According to DFT-PBE, a sheet of CdF2 has an electron affinity (EA) of 4.94 eV. At the DFT-PBE level, the (11-20) surface of Hg3Zn2Se2Te3 [R3m] (8.9 Å film) shows an electron affinity (EA) of 4.32 eV. At the HSE06@PBE level, a 2D slab of ordered Zr₀.₇₅Hf₀.₂₅Se₂ [Pmm2, orthorhombic] (2 layers) (remark: doubtful) shows an electron affinity (EA) of 4.62 eV. According to WC, ordered Sn₀.₅Si₀.₂₅Ge₀.₂₅(110) [Imm2, orthorhombic] (4.1 Å film, hydrogen-capped) has an electron affinity (EA) of 3.24 eV. At the DFT-PBEsol level, monoclinic HfO₂(001) [P2₁/c, monoclinic] (10.5 Å film) (remark: doubtful: the cells may differ in a second way, such as a distortion that only some of them made, so their differences needn't come from the stated change) shows an electron affinity (EA) of 3.04 eV. In the lab, HfO2 (phase not stated) shows an electron affinity of 2.5 eV. At the DFT-PBEsol level, Cd₂ZnS₂Se(100) [I4̄m2, tetragonal] (4.1 Å film) shows an electron affinity (EA) of 3.69 eV. At the DFT-r2SCAN level, a sheet of BiSbTe3 [R3m] (2 layers) (remark: doubtful) shows an electron affinity (EA) of 4.22 eV. According to DFT-r2SCAN, BaAgAs(112̄0) [P6₃/mmc, hexagonal] (9.1 Å film) has an electron affinity (EA) of 2.73 eV. According to DFT-PBEsol, C(110) [Fd3̄m, cubic] (8.8 Å film, hydrogen-capped) has an electron affinity (EA) of 0.96 eV. According to PBEsol+D3, a sheet of As2Se3 [C2/m] (1 layer) has an electron affinity (EA) of 4.30 eV. At the HSE06@PBE level, CdPbO₂(010) [P2₁/m, monoclinic] (6.0 Å film) shows an electron affinity (EA) of 2.79 eV. At the HSEsol level, the (010) surface of TiGeO4 [Cmmm] (6.5 Å film) shows an electron affinity (EA) of 5.76 eV. At the HSE06@PBE level, ordered Hf₀.₅Zr₀.₅O₂(100) [Pmmn, orthorhombic] (3.6 Å film) shows an electron affinity (EA) of 1.87 eV. At the DFT-PBE level, GeSi₅(100) [Imm2, orthorhombic] (7.8 Å film, hydrogen-capped) shows an electron affinity (EA) of 3.50 eV. According to PBE0@PBE, the (001) surface of rock-salt AgCl [Fm-3m] (10.9 Å film) has an electron affinity (EA) of 3.64 eV. When AgCl (Fm-3m) is measured, the electron affinity is 3 eV. At the optB88-vdW level, a 2D slab of SnO [Pnma, orthorhombic] (1 layer) shows an electron affinity (EA) of 2.91 eV. Experiment gives SnO (P4/nmm) an electron affinity of 3.8 eV (printed film about 4 nm thick, UPS).